PET-OMat-S (machine-learned potential) run on Pt6FeMn in P4/mmm, No. 123, uniaxial [110] strain of +1.5%, laterally clamped finished: energy difference ΔE with respect to the unstrained lattice = 3.101 meV per atom, σ (uniaxial, tension positive) = 4.340 GPa